Calculated properties

ZrWGe2Si2 (P4mm); revTPSS; volume 15 Å³/atom
Mo5W2Ta (I4/mmm); PET-OMat-S (machine-learned potential); bulk modulus 256 GPa
ZrBaTe3 (Cmmm); PBEsol; lowest optical phonon at the zone centre (negative if imaginary) -39.13 cm⁻¹
RbCrS2 (R3m), -2% biaxial strain in the (10-10) plane; SevenNet-l3i5 (machine-learned potential); energy relative to the unstrained cell 5.925 meV/atom; mean in-plane stress, positive in tension -2.215 GPa
Hg5Cd2Te7 (R3m); HSE06 (remark: doubtful: it includes the strain energy of another functional's geometry); energy of formation -0.4 eV/atom
Bi2Sr3BaO (Immm); r2SCAN; mean electron mass 0.24 m_e
LaHBrI (R3m), under 0.5 GPa; LDA; calculated band gap 3.1 eV
TiWS2Te2 (P3m1); LDA; density of states within about 0.2 eV of the Fermi level 0.411 states/eV per atom